Computed values

When BaCuBi (P-6m2, no. 187) is calculated with r²SCAN+rVV10, the Re ε_r at 633 nm wavelength is -0.16 and the imaginary part of the dielectric constant at a wavelength of 633 nm is 24. We ran r²SCAN on Ta₂PtCu (Pmm2, no. 25) and found that its Re ε_r at 633 nm wavelength is 8.3 and its imaginary part of the dielectric constant at a wavelength of 633 nm is 22. We ran r²SCAN on Ca₆Ag₅Zn (Cmmm, no. 65) and found that its Re ε_r at 633 nm wavelength is -6.8 and its imaginary part of the dielectric constant at a wavelength of 633 nm is 8.0. When LaNi₄Al₆ (P-6m2, no. 187) is calculated with r²SCAN, the Re ε_r at 633 nm wavelength is -4.1 and the imaginary part of the dielectric constant at a wavelength of 633 nm is 20. When Pd4AgAl (P4/mmm) is calculated with r²SCAN, the Re ε_r at 633 nm wavelength is -5.6 and the imaginary part of the dielectric constant at a wavelength of 633 nm is 15. When Ta₃Nb₄Au (Pmmm, no. 47) is calculated with r²SCAN, the Re ε_r at 633 nm wavelength is -7.6 and the imaginary part of the dielectric constant at a wavelength of 633 nm is 21. We ran r²SCAN on InTiSe₂ (R3m, no. 160) and found that its Re ε_r at 633 nm wavelength is 1.4 and its imaginary part of the dielectric constant at a wavelength of 633 nm is 7.3. When Sc2NiRh (P4/mmm) is calculated with r²SCAN, the Re ε_r at 633 nm wavelength is -3.3 and the imaginary part of the dielectric constant at a wavelength of 633 nm is 8.4. When LaNiAuGe₂ (P4/nmm, no. 129) is calculated with r²SCAN, the Re ε_r at 633 nm wavelength is 1.3 and the imaginary part of the dielectric constant at a wavelength of 633 nm is 15. We ran r²SCAN on CaMg₃Zn₈ (R3m, no. 160) and found that its Re ε_r at 633 nm wavelength is -20 and its imaginary part of the dielectric constant at a wavelength of 633 nm is 27. When CuTa₂Te₄ (Pm, no. 6) is calculated with r²SCAN, the Re ε_r at 633 nm wavelength is 9.3 and the imaginary part of the dielectric constant at a wavelength of 633 nm is 6.4. We ran r²SCAN on Rh₂CuGa (Fm-3m, no. 225) and found that its Re ε_r at 633 nm wavelength is -1.8 and its imaginary part of the dielectric constant at a wavelength of 633 nm is 18.